Computed values

Nb₈CuCd (#99), spin-orbit: if heavy by r2SCAN with the coupling to phonons → Sommerfeld coefficient γ in r2SCAN, with any correction for spin-orbit coupling 39.43 mJ/(mol K²)
Y2TeSe (R-3m) by G0W0 from r2SCAN → lifetime of electrons at 2 eV by G0W0 4.3 fs, inelastic mean free path of electrons at 2 eV by G0W0 2.0 nm, inelastic mean free path of electrons at 5 eV by G0W0 0.6 nm, lifetime of holes at 2 eV by G0W0 2.4 fs, inelastic mean free path of holes at 2 eV by G0W0 1.4 nm
Y₄RhAl₁₂ (#229) by r²SCAN → product of λ and the phonons' mean square energy in r2SCAN, with any correction for spin-orbit coupling 158 meV², logarithmic mean energy of the phonons that couple in r2SCAN, with any correction for spin-orbit coupling 22.7 meV
As2S3 (P-3m1) by HSE06 → calculated least direct gap 1.35 eV; vs lab value: As2S3 (phase not stated): smallest direct gap = 2.8 eV (single crystal, absorption)